Simulation summary

Q: What does r²SCAN give for tetragonal AgSn5As4 (space group I4/mmm, No. 139)?
A: The ΔEf is 0.01 eV atom⁻¹.

Task: estimate the r²SCAN result for tetragonal La2Ni3AgSn4 (space group P-4m2, No. 115).
Answer: average volume of lanthanum atoms by Bader partitioning 22.9 Å^3, average volume of nickel atoms by Bader partitioning 17.2 Å^3, average volume of silver atoms by Bader partitioning 20.9 Å^3 and average volume of tin atoms by Bader partitioning 23.5 Å^3

Task: estimate the r2SCAN+U result for trigonal PbRhPuO6 (space group P-31c, No. 163).
Answer: atomic volume 14.7 Å³ per atom

Q: What does r²SCAN give for Rb2NaRhH6 (space group P-3m1)?
A: The ΔEf is -0.41 eV atom⁻¹.